Sc2Al3Ge2(100) slab [#12], d_slab = 9.6 Å by HSE06 => vacuum work function 3.96 eV
MgYAuAg, film with its surfaces parallel to the (110) planes, approximately 7 Å thick by HSE06 => vacuum work function 3.38 eV
Zr3Ru2Si4(010) slab [#12], d_slab = 4.0 Å by PBEsol => vacuum work function 4.36 eV
CoPdNi2(110) slab [#123], d_slab = 5.4 Å by r2SCAN => vacuum work function 4.76 eV
SrMg2Rh(11-20) slab [#160], d_slab = 9.2 Å by r²SCAN+SOC => vacuum work function 3.21 eV
Y2Ta2C3(001) slab [#12], d_slab = 16.3 Å by PBEsol => vacuum work function 3.84 eV
Pd7CuP2 [I4/mmm], (100) surface, 7.8 Å film by BEEF-vdW => vacuum work function 4.90 eV
L10 FeNi [P4/mmm], (110) surface, 3.5 Å film by PBEsol+SOC => vacuum work function 4.74 eV